DFT-r2SCAN predicts that triclinic K₃Mg₄Ga₄(NO)F₂₄·H₂O (No. 1) has an enthalpy of formation of -2.9 eV per atom. DFT-r2SCAN predicts that rhombohedral Zn₃In₂O₄ (No. 166) has an enthalpy of formation of -1.4 eV per atom. DFT-r2SCAN predicts that YbFeSiO5 (P-1) has an enthalpy of formation of -2.8 eV per atom. r²SCAN+rVV10 predicts that Cs2TlNiICl5 (I4/mmm) has an enthalpy of formation of -1.5 eV per atom. DFT-r2SCAN predicts that tetragonal TiFe₂As (No. 139) has an enthalpy of formation of -0.2 eV per atom. r²SCAN+rVV10 predicts that tetragonal PtGa₂SiS₆ (No. 84) has an enthalpy of formation of -0.7 eV per atom. DFT-HSE06 predicts that beta-TaON (No. 14) has an enthalpy of formation of -2.0 eV per atom. DFT-r2SCAN predicts that monoclinic ordered W₀.₅Mo₀.₅N₂ (No. 5) has an enthalpy of formation of -0.3 eV per atom. r²SCANh gives natrotantite (Na₂Ta₄O₁₁) an enthalpy of formation of -3.0 eV per atom. r²SCAN+rVV10 predicts that tetragonal Li₂HgSiTe₄ (No. 121) has an enthalpy of formation of -0.5 eV per atom. DFT-r2SCAN predicts that CuW2O6 (R32) has an enthalpy of formation of -1.9 eV per atom. r²SCAN+U gives orthorhombic MnO (No. 61) an enthalpy of formation of -1.9 eV per atom. Measurements on MnO (cubic, Fm-3m) find a formation enthalpy of -385.1 kJ/mol (298 K).